Computed values

Crystal & Symmetry & Case & Theory & Remark & Principal ²⁹Si hyperfine value (smallest in size) [MHz] & Principal ²⁹Si hyperfine value (middle in size) [MHz] & Principal ²⁹Si hyperfine value (largest in size) [MHz] \\
\hline
3C-SiC & F$\bar{4}$3m, #216 & $\mathrm{B_{Si}}$–$\mathrm{B_{Si}}$ center, 3C polytype, charge -1, spin 1/2, about Cs symmetry, nucleus: Si with 4 C at 1.88 to 1.90 Å, 4.92 Å from the atom with the most spin, mean of 2 alike & HSE06 & the isotropic part lacks core polarization & -7.64 & -7.80 & -14.2 \\